Calculated properties

DFT-HSE06 gives a vacant N site near the interface of Si3N4 on both polar faces of GaN (depth 6.0 Å in GaN, interface 2 = N-polar (000-1) GaN meeting Si3N4, 4 Ga nearest neighbours) (remark: one site in one model; a metastable level; this method missed its lab check) a vertical level above valence band of GaN (charge +3 to +2) of 1.27 eV, a relaxation energy after the vertical transition (charge +3 to +2) of 0.92 eV and a mass-weighted displacement ΔQ between the charge states (+3/+2) of 3.9 amu^½ Å.